First-principles data

Task: estimate the SCAN result for GaAl4N2As3 [I-4m2] (remark: doubtful: it includes the strain energy of another functional's geometry).
Answer: formation energy -0.62 eV per atom

Task: estimate the HSE result for monoclinic ordered HgTe0.5S0.25Se0.25 [Cm, No. 8] (on the lattice of Cd4Te2SSe).
Answer: theoretical band gap 0.00 eV

Task: estimate the r²SCAN+D3(BJ) result for monoclinic MoW2ZrSe3S5 [Pm, No. 6] (-0.5% uniaxial strain along [100]).
Answer: lattice constant a 5.725 Å, lattice constant b 3.298 Å, lattice constant c 12.62 Å, density 6.634 g/cm³, mean distance to the nearest neighbour 2.454 Å and shortest distance from Zr to its first shell of neighbours 2.480 Å

Q: What does vdW-DF-cx give for trigonal ordered MoReS3.5Se0.5 [P3m1, No. 156]?
A: The density of states within about 0.4 eV of the Fermi level is 0.513 states/eV per atom.

Task: estimate the GGA-PBEsol result for tetragonal Pb2CaTe3 [I4/mmm, No. 139] (remark: doubtful).
Answer: hole mass (harmonic mean over directions) 0.139 m_e

Task: estimate the HSE result for Ba5V5O14 [P-3m1] (+1.5% biaxial strain in the (0001) plane) (remark: doubtful).
Answer: largest spin moment on one atom 2.261 μB

Q: What does r²SCAN give for InGa6P7 [R3m]?
A: The volume is 21.0 Å³ per atom.

Q: What does LDA give for cubic PdPtFe4 [F-43m, No. 216]?
A: The theoretical band gap is 0.00 eV.